Simulation summary

C3S8 (P-1)
functional: rVV10
frequency of the lowest Γ-point optical mode (negative values denote imaginary frequencies): 37.90 cm^-1